Computed values

| formula | case | theory | mean electron mass [m_e] |
|---|---|---|---|
| carbon dioxide phase III | P = 8 GPa | HSE06+D3 | 1.09 |